DFT results

r2SCAN gives NaAuSb (space group P6$_{3}$mc) a formation energy from the elements of -0.37 eV/atom. r2SCAN gives GdZnSn (space group P3m1) a formation energy from the elements of -0.59 eV/atom.